First-principles data

## H3CO-Si-Si(O)-Cl dimer structure
VASP (PBE, initial state) results
oxygen 1s binding-energy shift ΔE_B: -0.33 eV
left-atom Si 2p BE shift: 0.32 eV
Si(2p) core-electron binding energy shift at the right atom: 0.82 eV

## H3CO-Si(O)-O-Si-CCH dimer model with +1% imposed strain
VASP (PBE, half hole) results
oxygen 1s binding-energy shift ΔE_B: 0.12 eV
Si(2p) core-electron binding energy shift at the right atom: 1.34 eV

## H–Si–S–Si–OH dimers
Quantum ESPRESSO (PBE, equivalent core) results
oxygen 1s binding-energy shift ΔE_B: 0.11 eV
left-atom Si 2p BE shift: 0.49 eV
Si(2p) core-electron binding energy shift at the right atom: 1.40 eV

## H2N–Si–O–Si–NH2 dimers at +2% strain
VASP (PBE, half hole) results
oxygen 1s binding-energy shift ΔE_B: -1.06 eV
Si(2p) core-electron binding energy shift at the right atom: 1.53 eV